Calculated properties

Q: What does DFT (PBEsol) give for the (101) facet of D1a WNi4 (t_film = 11.9 Å)?
A: The surface energy σ is 3.20 J/m^2.